DFT results

a Si vacancy near the interface of SiO2 on Si0.75Ge0.25(110) strained to Si, 0.8 Å into the Si0.75Ge0.25 from interface 2, at a site bonded to 1 O + 3 Si / DFT-r2SCAN (remark: one site in one model; one charge is only metastable; includes a wider rearrangement of the stack; not converged with the cell's size; the same calculation in HSE06 missed its lab check) / ε(0/-1) − E_VBM, Si0.75Ge0.25 0.64 eV / ε(-1/-2) − E_VBM, Si0.75Ge0.25 1.20 eV
hydrogen interstitial (H_i) in the vicinity of the interface between HfO2/SiO2 and Si0.75Ge0.25(001) coherently strained to silicon, 0.6 Å into the amorphous SiO2 from interface 4, the lower (001) face of Si0.75Ge0.25 against SiO2, bonded to 2 Si at charge +1, bonded to 1 Si at charge -1 / DFT-r2SCAN (remark: one site in one model; the same calculation in HSE06 missed its lab check) / ε(0/-1) − E_VBM, Si0.75Ge0.25 0.32 eV